r2SCAN predicts that cubic MnPd<sub>2</sub>Sn (No. 225) has a total magnetic moment per atom of 1.1 μB per atom. When it is measured, the saturation moment per atom is 1.06 μB (L2_1).

PBEsol gives O<sub>2</sub>Ti(H) a calculated E<sub>gap</sub> of 2.6 eV. In experiments on TiO2 (phase not stated), the band gap is 3.2 eV (pure).

r2SCAN gives trigonal BiCuNi<sub>8</sub>Sn<sub>2</sub> (No. 156) a DOS within ~0.4 eV of E<sub>F</sub> of 0.714 states/eV per atom.

HSE06 predicts that orthorhombic GaO<sub>4</sub>V (No. 63) (under uniaxial strain of +0.75% in the [100] direction) has a distance from oxygen to the furthest atom in its first coordination sphere of 2.010 Å and a mean lateral strain ε<sub>lat</sub> of -0.284 %.